Simulation summary

1. gas-phase dissociative ionization e⁻ + Ta(NtBu)Cl3 → TaCl3 + NtBu⁺ (rearranged) + 2 e⁻: ωB97M-V//ωB97X-D3(BJ) (remark: not checked against measurements; a ground state's spin is unsure; spin-contaminated) thermodynamic threshold (T = 0 K) 12.05 eV
2. gas-phase EI fragmentation pathway GeFI3 + e⁻ → GeI3 + F⁺ + 2e⁻: CCSD(T)//ωB97X-D3(BJ) (remark: not checked against measurements) thermodynamic threshold (T = 0 K) 22.18 eV